First-principles data

Compound; Symmetry; Theory; Result; experimental value
O2 Rb1 Tl1; R3̄m; r2SCAN; "volumetric mass density 7.93 g/cm^3; E_hull (compound itself excluded from the hull) -64 meV/atom; E_coh 3.23 eV/atom"; -
Cu2 Ga4 Te7; C2; r²SCAN+rVV10; "volumetric mass density 5.82 g/cm^3; E_hull (compound itself excluded from the hull) -2 meV/atom; E_coh 3.27 eV/atom"; Cu2 Ga4 Te7 (sphalerite, F-43m): density = 5.84 g/cm³ (experimental, not X-ray)
B4 Ru1 V1; Pmmn; r2SCAN; "volumetric mass density 6.20 g/cm^3; E_hull (compound itself excluded from the hull) 132 meV/atom; E_coh 6.37 eV/atom; electronic density of states at the Fermi level N(E_F) 0.31 per eV per atom"; -
Al3 N7 Ti4; P3m1; r2SCAN; "volumetric mass density 4.41 g/cm^3; E_hull (compound itself excluded from the hull) 117 meV/atom; E_coh 6.19 eV/atom; electronic density of states at the Fermi level N(E_F) 0.24 per eV per atom"; -
Be2 Cl1 F7; Cc; r²SCAN+rVV10; "volumetric mass density 2.35 g/cm^3; E_hull (compound itself excluded from the hull) 28 meV/atom; E_coh 3.91 eV/atom"; -
indium monosulfide; Pnnm; r2SCAN; volumetric mass density 4.44 g/cm^3; density = 5.18 g/cm³
Cr1 Li1 O6 Se2; P3; r²SCAN+U; volumetric mass density 4.01 g/cm^3; -
ScTiPd3; I4mm; r2SCAN; "volumetric mass density 8.42 g/cm^3; E_hull (compound itself excluded from the hull) 21 meV/atom; E_coh 4.95 eV/atom; electronic density of states at the Fermi level N(E_F) 0.48 per eV per atom"; -